With HSE06, we obtain for a Cd_Sc center in strontium scandate (Fd-3m) (substituted fraction x = 1/8) a calculated largest energy gap near the Fermi level of 4.163 eV, a total magnetic moment per cell of 1 Bohr magnetons and a maximum local spin moment of 0.174 Bohr magnetons.